DFT results

D03 Ta3W (Fm-3m); PBEsol + SOC; superconducting gap Δ 0.35 meV; relative spread of the superconducting gap 28 %; London magnetic penetration depth 30 nm; coherence length in the superconducting state 250 nm; electronic specific heat coefficient γ including electron-phonon enhancement 15 mJ/(K² mol of formula units); sum of the spin-up and spin-down DOS at the Fermi energy 1.03 per eV per atom